DFT results

CaHBr (Cmcm) by r2SCAN+rVV10 => formation energy -1.5 eV/atom